First-principles data

## clean Cu(111), Si atom (bonded to 2 H and 2 N, and to 2 Cu of the surface) of intact adsorbed SiH2(NMe2)2, coverage = 1.14/nm2
RPBE ΔSCF on r2SCAN+rVV10 geometries results
remark: not checked against measurements
core-level Si 2p3/2 binding-energy shift (relative to Si bonded to 2 H and 2 N in gaseous SiH2(NMe2)2, after adding the adsorbate-free surface's work function): -0.85 eV

## hydroxylated monoclinic ZrO2(-111) slab carrying 2.3 terminal OH groups, 2.3 bridging OH groups and 2.3 H2O molecules per square nanometer of surface, Si atom (in SiH3; bonded to 3 H, and to O of the surface) of the adsorbed product of the step O-H* + SiH3(NiPr2) → O-SiH3* + HNiPr2, coverage = 0.75/nm2
PBEsol ΔSCF on r2SCAN+rVV10 geometries results
remark: not checked against measurements; the product may have lower forms
Si 2p3/2 photoelectron binding-energy shift ΔEb, taking Si bonded to 3 H and N in gaseous SiH3(NiPr2) as zero: -0.44 eV